| crystal | space group | functional | specific surface energy [J/m^2] |
|---|---|---|---|
| Au2 Ga2 Hf1 Zr1 (10-13) | P-6m2, #187 | r²SCAN | 1.76 |